| crystal | symmetry | system | functional | remark | result |
|---|---|---|---|---|---|
| B_Ni defect 0.5 Å beneath the Ni/Si-terminated (111) surface of NiSi | - | B relaxes to an off-site position, axes chosen so that b < a < c | rev-vdW-DF2 | - | height of B above the clean surface's top atoms -1.20 Å; displacement of B from the lattice site 1.07 Å; distance from B to the nearest Si 2.08 Å; distance from B to the nearest Ni 2.14 Å; Bader charge of B -1.26 e; largest displacement of a host atom 0.43 Å |
| C2 on the Co/Si-terminated CoSi(100) surface at an initial Si adatom coverage of 15.4 nm⁻² | - | in-plane cell area 1.17 nm² | rev-vdW-DF2 | this method missed its lab check on clean surfaces; the surface itself rearranges | formation energy (against CH4(g) and H2(g)) 3.70 eV; change in adsorption energy from the clean surface (positive if weaker) -0.23 eV |
| decomposition of adsorbed PH to adsorbed atomic H and P on silicon-terminated IrSi(011) (b < a < c axis convention) | - | - | harmonic transition-state theory on rev-vdW-DF2 | this method missed its lab check on barriers | log10 of the forward rate constant in s⁻¹ (200 °C) 10.0; log10 of the forward rate constant in s⁻¹ (300 °C) 10.5; log10 of the forward rate constant in s⁻¹ (400 °C) 10.9; log10 of the backward rate constant in s⁻¹ (300 °C, per site at unit coverages) 10.9 |
| Ti + Ni system (two neutral atoms in free space) | - | head-on approach along the lowest potential curve found, at the stated c.m. energy | scalar-relativistic ωB97M-V | not checked against measurements | distance of closest approach (at 1 eV) 1.617 Å; distance of closest approach (at 3 eV) 1.497 Å; distance of closest approach (at 10 eV) 1.319 Å; distance of closest approach (at 30 eV) 1.132 Å; distance of closest approach (at 100 eV) 0.906 Å; distance of closest approach (at 300 eV) 0.700 Å |
| gas-phase reaction InCl2(OSiH3) → InCl2 + OSiH3 | - | - | a collision-limit estimate on CCSD(T)//PBE0-D3(BJ) | not checked against measurements | log10 of an upper bound on the high-pressure rate constant in s⁻¹ (200 °C) -21.9; log10 of an upper bound on the high-pressure rate constant in s⁻¹ (300 °C) -14.8; log10 of an upper bound on the high-pressure rate constant in s⁻¹ (400 °C) -9.9 |
| amorphous 3:1:2 indium-gallium-zinc oxide | - | O atom (bonded to 1 In and 2 Ga; to 2 In and 2 Ga without the defect; 2.95 Å from the defect) at interstitial H (charge +1; as a hydroxyl; nearest metals In at 2.5 Å, Zn at 2.5 Å, Zn at 2.5 Å, Ga at 2.7 Å and Ga at 3.0 Å) | HSE06 on r²SCAN geometries | such values missed their lab check; a learned potential made the glass | quadrupole coupling C_Q of ¹⁷O 4.85 MHz |
| pseudomorphic Os on Ti(0001) | - | - | PBEsol | the same calculation in r2SCAN+rVV10 missed its lab check on wetting; the slab's magnetism may be an artefact | energy per atom to add monolayer 3 from the unstrained bulk metal 0.13 eV |
| Ru | P6_3/mmc | substitutional lead atom | PBEsol + defect scattering theory | - | residual resistivity in the dilute limit (averaged over directions) 8.13 μΩ cm per at.% |
| amorphous In-Ga-Zn oxide (In:Ga:Zn = 2:3:1) | - | O atom (bonded to 2 In and 2 Ga at 1.84 to 2.53 Å), defect-free, quenched sample 1 | HSE06 on r²SCAN geometries | such values missed their lab check; a learned potential made the glass | quadrupole coupling C_Q of ¹⁷O 3.96 MHz |
| reaction Nb(OH)4⁺(g) → Nb(OH)3(g) + OH⁺(g) | - | - | ωB97M-V//ωB97X-D3(BJ) | not checked against measurements; a ground state's spin is unsure | dissociation energy at 0 K 11.57 eV |
| Ga-site Sn with added H close to the a-Al2O3/a-InGaZnO4 interface | - | depth in a-InGaZnO4 = 0.6 Å, relative to interface 1 | HSE06 | one site in one model; one charge is only metastable; the glass itself may hold the carrier; includes a wider rearrangement of the stack; this method missed its lab check | transition level above valence band of amorphous InGaZnO4 (+2/0) 2.71 eV |
| an O vacancy in amorphous In-Ga-Zn oxide (In:Ga:Zn = 3:2:1) | - | 174-atom sample no. 3 | HSE06 (relaxed in HSE06) + transition-state theory with r²SCAN prefactors | a learned potential made the glass; not checked against measurements; corrected for the glass's own relaxation | log10 of the defect's diffusivity in cm²/s (charge +2, at 100 °C) -17.5; log10 of the defect's diffusivity in cm²/s (charge +2, at 200 °C) -14.3; log10 of the defect's diffusivity in cm²/s (charge +2, at 300 °C) -12.2; log10 of the defect's diffusivity in cm²/s (charge +2, at 400 °C) -10.7 |
| a-WO3 with 4.1 OH/nm² (W native oxide model) | - | reaction butanal → C4H7O* + H* (as an enolate), A = 1.46 nm² per cell | ωB97M-V//r²SCAN+rVV10 | r2SCAN+rVV10 missed its lab check on barriers; a lower path may exist; one patch of a glass that a learned potential made | activation barrier (from the adsorbed state) 1.64 eV; transition-state energy (relative to the separated reactants) 0.58 eV |
| CH2CO(ads) on W(110) | - | - | detailed balance with unit sticking on rev-vdW-DF2 | this method missed its lab check on binding energies | log10 of the desorption rate constant in s⁻¹ (200 °C) -13.1; log10 of the desorption rate constant in s⁻¹ (300 °C) -7.7; log10 of the desorption rate constant in s⁻¹ (400 °C) -3.9 |
| dissociative electron attachment to gas-phase SeCl3 yielding Cl⁻ and SeCl2 | - | - | B2GP-PLYP-D3(BJ)//ωB97X-D3(BJ) | not checked against measurements | thermochemical threshold energy at 0 K -2.45 eV |
| yttrium lead carbide Y3PbC | Pm-3m | r2SCAN-relaxed structure | HSE06 + Boltzmann transport with a constant mean free path | the same calculation in r2SCAN missed its lab check | ordinary weak-field Hall coefficient at 295 K (negative if electron-like) -7.96 ×10⁻¹⁰ m³/C |
| Ge + Pb system (two neutral atoms in free space) | - | lowest state found, a positive value means Pb is the positive end of the dipole | scalar-relativistic r²SCAN | - | dipole moment (1.4 Å apart) 0.67 D; dipole moment (1.5 Å apart) 0.74 D; dipole moment (1.6 Å apart) 0.79 D; dipole moment (1.8 Å apart) 0.88 D; dipole moment (2 Å apart) 0.75 D; dipole moment (2.2 Å apart) 0.92 D |
| Ti-Al compound TiAl3 | I4/mmm | substitutional ruthenium on the aluminum site, lowest-energy inequivalent site | r2SCAN | not checked against measurements | solution energy (against bulk Ru and bulk Al) 0.34 eV |
| amorphous 5:1:3 indium-gallium-zinc oxide | - | O atom (bonded to 1 In, 1 Ga and 2 Zn; to 1 Ga and 2 Zn without the defect; 3.39 Å from the defect) at interstitial H (charge -1; as a hydroxyl; nearest metals Zn at 2.5 Å, Zn at 2.6 Å, Zn at 2.6 Å, In at 2.9 Å and In at 2.9 Å) | LAK on r²SCAN geometries | such values missed their lab check; a learned potential made the glass; metals trap two of the electrons, and in HSE06 such forms are almost never as stable as charge +1; includes a lasting rearrangement of the glass | quadrupole coupling C_Q of ¹⁷O 2.40 MHz |
| gas-phase reaction NiHI → Ni + HI | - | - | ωB97M-V//PBE0-D3(BJ) | not checked against measurements; spin-orbit coupling is treated only roughly; a ground state's spin is unsure | reaction enthalpy at 298 K 185.8 kJ/mol; Gibbs energy of reaction at 298 K and 1 bar 158 kJ/mol; Gibbs energy of reaction at 500 K and 1 bar 138 kJ/mol; Gibbs energy of reaction at 700 K and 1 bar 119 kJ/mol |
| wurtzite-structure Zn0.67Mg0.33O with 12.5% cation-site occupancy by gallium and 6.25% charge-compensating metal-site vacancies | - | fully relaxed, single Zn23Mg16Ga6O48 SQS, single domain | r2SCAN | the same calculation in r2SCAN+rVV10 missed its lab check | piezoelectric constant d33 24.3 pm/V; piezoelectric constant d31 -9.8 pm/V; piezoelectric constant d15 -9.5 pm/V; piezoelectric constant d33,f of a clamped film (along c) 11.61 pm/V |
| In2O3 in the amorphous phase | - | O atom (bonded to 4 In; 3.12 Å from the defect) at an O vacancy (charge 0; the missing O was bonded to 3 In; nearest metals In at 1.9 Å, In at 2.4 Å, In at 3.1 Å, In at 3.7 Å and In at 3.8 Å) | LAK on r²SCAN geometries | such values missed their lab check; a learned potential made the glass; the structure isn't a minimum in HSE06; it may ionize in a larger cell; includes a lasting rearrangement of the glass | quadrupole coupling C_Q of ¹⁷O -2.80 MHz |
| one Hf atom on free-standing pristine monolayer 1T-PtSe2 | - | - | HSE06+rVV10 on r²SCAN+rVV10 geometries | the same calculation in r2SCAN+rVV10 missed its lab check; may not be converged | energy relative to the free atom (at the transition state for passing through) -6.22 eV |
| Cu-Al compound CuAl2 | I4/mcm | freestanding (110) thin film (t = 0.57 nm), 5-layer slab, Al-terminated on both sides, outermost Al–Al interlayer spacing 1.35 Å before relaxation, transport along [001] at 300 K, projected onto atomic spheres | r2SCAN | - | share of the ballistic conductance (layer 1 from the top, Al) 19.6 %; share of the ballistic conductance (layer 2 from the top, Al) 6.5 %; share of the ballistic conductance (layer 3 from the top, Cu) 47.8 % |
| decomposition of adsorbed SiH2N(C(CH3)(NCH(CH3)2))(CH(CH3)2) to adsorbed N,N'-diisopropylacetamidinate and adsorbed SiH2 on Co(0001) | - | iPr-amd: N,N'-diisopropylacetamidinate | harmonic transition-state theory on optB88-vdW//rev-vdW-DF2 | the same calculation in rev-vdW-DF2 missed its lab check on barriers; the barrier may be far too high, as the path may not begin at the reactant's lowest pose; further bonds break past the saddle | log10 of the forward rate constant in s⁻¹ (200 °C) 0.3; log10 of the forward rate constant in s⁻¹ (300 °C) 2.3; log10 of the forward rate constant in s⁻¹ (400 °C) 3.7; log10 of the backward rate constant in s⁻¹ (300 °C, per site at unit coverages) 1.5 |
| α-cristobalite SiO2(101) with 4.9 single silanols per nm² | - | band of the O-H stretch of OH bonded to Si (one mode per cell) at the reacting site after the step O-H* + SiMe3Cl → O-SiMe2Cl* + CH4, 1.6 nm² cell | PBEsol | not checked against measurements; the product may have lower forms; rough, from few k-points | infrared intensity (per cell, summed over both in-plane directions) 230 km/mol |
| Si(100)-(2×1)-H phase with all dimers doubly occupied as H–Si–Si–H | - | band of the rock of CH2 bonded to C and N (mixed with the rock of CH3 bonded to C; 3 modes per cell) at the reacting site after the step Si-H* + Hf(NEtMe)4 → Si-Hf(NEtMe)3* + HNEtMe, in-plane cell area of 1.2 nm² | r²SCAN+rVV10 | the product may have lower forms | harmonic wavenumber of the band's lowest mode 789 cm-1; harmonic wavenumber of the band's highest mode 797 cm-1 |
| clean Mo(110) surface versus an a-SiO2 surface with 4.1 OH groups per nm² | - | initial uptake of MoCl5 after the inhibitor tris(dimethylamino)(methyl)silane (100 Pa; a full layer wherever it stays), 10 Pa precursor partial pressure | transition-state theory on rev-vdW-DF2//r²SCAN+rVV10 (no better than guessing on published processes) | this method missed its lab check on sticking probabilities; first steps on ideal surfaces, not a film's selectivity; one patch of a glass that a learned potential made; the slab has a lower form; this approach missed its lab check on selectivity; uptake on Mo(110) may be too high; uptake on SiO2 is rough | log10 of the uptake rate on Mo(110) over that on SiO2 (250 °C) 5.0 |
| gaseous SiMe3(NHMe) | - | name: trimethyl(methylamino)silane | ωB97M-V//ωB97X-D3(BJ) | - | change in the cation's energy on relaxing from the neutral's geometry -0.50 eV |
| CF4 adsorbed on a free monolayer of h-BN | - | coverage 0.74 per nm², intact | HSE06-D3//r²SCAN+rVV10 | not checked against measurements | adsorption energy (negative if bound) -0.13 eV |
| bulk CoCl2 | R-3m | etch reaction CoCl2(s) + THF(g) → CoCl2(THF)(g) | r²SCAN+rVV10 | - | overall reaction energy per atom removed 1.25 eV |
| (001)-oriented monoclinic HfO2 between (001)-oriented Ti3AlC electrodes | - | added O atom (bonded to 1 Al at 1.83 Å and 4 Ti at 2.03 to 2.06 Å; 4.1 Å into the electrode from the electrode's outer plane) at interstitial O (4.1 Å into the electrode from the electrode's outer plane) in a stack | LAK ΔSCF on r²SCAN geometries | atoms' shifts narrowly missed their lab check; one small model of the interface; the stack's own moments are left out; the shift's zero is unsure by a few tenths of an eV; includes this model's interface dipole | core-level O 1s binding-energy shift (relative to the mean line 3 to 5.5 Å from the metal in the monoclinic HfO2(001) without the defect) -0.23 eV |